| Formula | Symmetry | System | Functional | G0W0 electron density-of-states effective mass [m_0] |
|---|---|---|---|---|
| Mg3CdZn2As4 | P42mc | start: r²SCAN, carriers: electrons | G₀W₀@r2SCAN, with spin-orbit coupling where it matters, at 300 K | 0.08 |